Computed values

Crystal; Symmetry; Functional; Remark; Alloy formation enthalpy from the F-43m parent compounds MgS and CdS [meV/atom]
ordered Mg0.25Cd0.75S; P-43m, #215; WC; doubtful: it includes the strain energy of another functional's geometry; 0.609